According to DD-PBE0 on HSE06 geometries, the (Ta_Hf + Sr_Hf) complex in hafnia (Pca2₁, #29) (charge -2, spin 1/2, about C1 symmetry, nucleus: Sr with 8 O at 2.27 to 3.05 Å, part of the defect, 3.7 Å from the atom with the most spin) (remark: the electron may be partly the host's own) has an atomic spin population (Voronoi partitioning) of 0.000 electrons. At the PBEsol on HSE06 geometries level, the (P_Si + B_C) complex in 3C-silicon carbide (3C polytype, charge +1, spin 1/2, about Cs symmetry, nucleus: Si with 3 C at 1.87 to 1.90 Å and 1 B at 2.01 Å, 2.01 Å from the atom with the most spin, mean of 2 alike) (remark: probably depends on the cell's size) shows an atomic spin population (Voronoi partitioning) of 0.048 electrons.